ωB97X-D3(BJ) predicts that gaseous TeCl3⁻ (singlet, anion of: tellurium trichloride) has a shortest Te-Cl distance (center to ligand) of 2.344 Å, a longest Te-Cl distance (center to ligand) of 2.545 Å, a smallest Cl-Te-Cl angle of 90 degrees and a largest Cl-Te-Cl angle of 179 degrees.